With r²SCAN+rVV10, we obtain for Hf3ZrSe8 (C2/m) (under biaxial strain of +1% in the (100) plane) a hole mass (harmonic mean over directions) of 0.559 m_e.